Calculated properties

According to LDA, a (0 0 1)-oriented rock salt zinc oxide surface (10.8 Å thin film) (remark: doubtful: it includes the strain energy of another functional's geometry) has a surface energy per unit area of 1.0 J/m^2.
According to PET-OMat-S (machine-learned potential), a (11-20)-oriented Zn2Cu5 surface [R-3m, rhombohedral] (3.9 Å thin film) has a surface energy per unit area of 1.4 J/m^2.